DFT results

r2SCAN gives α-Ga4GeO8 a Frohlich mass (hole) of 5.5 mₑ and a Frohlich mass (electron) of 0.29 mₑ.
r2SCAN predicts that hexagonal perovskite Ba5Nb4O15 has a Frohlich mass (hole) of 5.6 mₑ and a Frohlich mass (electron) of 1.3 mₑ.
r2SCAN predicts that WSeS (P-3m1) has a Frohlich mass (hole) of 0.80 mₑ and a Frohlich mass (electron) of 0.55 mₑ.
r2SCAN predicts that calcium dialuminate (C2/c, No. 15) has a Frohlich mass (hole) of 3.4 mₑ and a Frohlich mass (electron) of 0.44 mₑ.